DFT-LDA gives a Mn2FeNi(110) slab (P4mm, No. 99) (3.5 Å thick) (remark: doubtful: it includes the strain energy of another functional's geometry) a surface energy of 3.72 J m-2.
DFT (PBE) gives a ZnTe(110) slab (6.6 Å thick) a surface energy of 0.27 J m-2. In the lab, the (110) surface of ZnTe (F-43m) shows a surface energy of 0.56 J/m² ((110) face, fracture energy, fracture experiments).
DFT-LDA gives the (001) surface of rock-salt SnTe (Fm-3m) (12.6 Å film) (remark: doubtful: it includes the strain energy of another functional's geometry) a surface energy of 0.27 J m-2.
DFT-LDA predicts that a HgTiN2(11-20) slab (P3m1, No. 156) (3.4 Å thick) (remark: doubtful: it includes the strain energy of another functional's geometry) has a surface energy of 1.12 J m-2.
DFT (PBEsol) gives the (11-20) surface of ZrSiC2 (R3m) (6.6 Å film) a surface energy of 1.52 J m-2.
r2SCAN+rVV10 gives an AgCuAl(100) slab (Imm2, No. 44) (6.0 Å thick) (remark: doubtful: it includes the strain energy of another functional's geometry) a surface energy of 1.63 J m-2.
DFT (PBEsol) gives a B1 ScN(001) slab (15.7 Å thick) a surface energy of 1.35 J m-2.
r2SCAN meta-GGA gives the (010) surface of MgZn3O4 (Cm) (6.5 Å film) a surface energy of 1.25 J m-2.
vdW-DF-cx gives a CrTiHfN3(010) slab (Imm2, No. 44) (4.3 Å thick) (remark: doubtful: it includes the strain energy of another functional's geometry) a surface energy of 1.68 J m-2.
DFT (PBE) gives an ordered Sc0.5Al0.5N(110) slab (P4/mmm, No. 123) (17.2 Å thick) (remark: doubtful: it includes the strain energy of another functional's geometry) a surface energy of 0.89 J m-2.
PET-MAD-S 1.6 (machine-learned potential) predicts that a tetragonal SiS2(110) slab (I-42d, No. 122) (13.6 Å thick) has a surface energy of 0.66 J m-2.
r2SCAN meta-GGA predicts that a LiSbSe2(010) slab (Cm, No. 8) (11.4 Å thick) (remark: doubtful: it includes the strain energy of another functional's geometry) has a surface energy of 0.15 J m-2.
SevenNet-l3i5 (machine-learned potential) gives an YTaO4(100) slab (I-4m2, No. 119) (4.0 Å thick) a surface energy of 0.57 J m-2.
PET-OMat-S (machine-learned potential) predicts that a WGeSi(110) slab (I4mm, No. 107) (4.6 Å thick) has a surface energy of 1.72 J m-2.
PET-OMAD-S (machine-learned potential) gives an AgCuAl2(010) slab (Cm, No. 8) (7.4 Å thick) a surface energy of 1.21 J m-2.
PET-MAD-S 1.6 (machine-learned potential) predicts that the (100) surface of TiTa (Cmmm) (6.5 Å film) has a surface energy of 2.30 J m-2.
MACE-MPA-0 (machine-learned potential) gives an IrGe(001) slab (Pnma, No. 62) (9.4 Å thick) a surface energy of 1.33 J m-2.
DFT (PBE) predicts that a rhombohedral Sb(11-20) slab (19.5 Å thick) (remark: doubtful: it includes the strain energy of another functional's geometry) has a surface energy of 0.40 J m-2.
DFT (PBE) predicts that the (001) surface of α-cristobalite SiO2 (P43212) (8.8 Å film) has a surface energy of 1.91 J m-2. Experimentally, SiO2 (amorphous) has a mean surface energy of 0.26 J/m² (siloxane (Si-O-Si) surface).
MACE-MPA-0 (machine-learned potential) predicts that a BiSi2TaO8(100) slab (I-4m2, No. 119) (10.3 Å thick) has a surface energy of 0.44 J m-2.
DFT (PBEsol) predicts that an In3Al2GaN6(010) slab (Cm, No. 8) (14.9 Å thick) has a surface energy of 1.55 J m-2.
DFT (PBEsol) predicts that a Nb2VN3(100) slab (Pmn21, No. 31) (4.4 Å thick) (remark: doubtful: it includes the strain energy of another functional's geometry) has a surface energy of 3.30 J m-2.
DFT (PBEsol) gives a ScInGaN3(11-20) slab (P3m1, No. 156) (4.8 Å thick) a surface energy of 2.21 J m-2.
DFT (PBEsol) predicts that a TiSi(100) slab (Cmmm, No. 65) (16.3 Å thick) has a surface energy of 1.73 J m-2.
r2SCAN+rVV10 gives an ordered Hf0.5Zr0.5H2(010) slab (C2/m, No. 12) (5.3 Å thick) (remark: doubtful: it includes the strain energy of another functional's geometry) a surface energy of 2.12 J m-2.
PBEsol+D3(BJ) gives a B4 MgO(10-10) slab (11.4 Å thick) (remark: doubtful: it includes the strain energy of another functional's geometry) a surface energy of 1.87 J m-2. As measured, MgO (Fm-3m) has a surface energy of 1.2 J/m² (298 K).
r2SCAN+rVV10 gives a HfTiVN3(11-20) slab (P3m1, No. 156) (6.1 Å thick) (remark: doubtful: it includes the strain energy of another functional's geometry) a surface energy of 2.92 J m-2.
DFT-LDA predicts that a CsCl-type LiHg(110) slab (11.5 Å thick) has a surface energy of 0.73 J m-2.
MACE-MPA-0 (machine-learned potential) predicts that a MgSiO3(100) slab (C2/m, No. 12) (18.8 Å thick) has a surface energy of 0.20 J m-2.
DFT (PBEsol) predicts that the (110) surface of chalcopyrite CdSnAs2 (I-42d) (8.6 Å film) has a surface energy of 0.55 J m-2.
SevenNet-l3i5 (machine-learned potential) gives a PtPdGeSi(100) slab (Pmn21, No. 31) (5.4 Å thick) a surface energy of 1.08 J m-2.
PET-MAD-S 1.6 (machine-learned potential) gives the (101) surface of PtPb4 (P4/nbm) (4.4 Å film) a surface energy of 0.41 J m-2.